{"formula": "magnesium chromium selenide (Mg3CrSe4)", "sg": "Pm-3m, cubic", "xc": "r2SCAN", "D_calc [g/cm^3]": 4.56, "energy relative to competing phases [meV atom⁻¹]": 21, "cohesive energy [eV per atom]": 3.61, "electronic density of states at the Fermi level N(EF) [per eV per atom]": 0.10}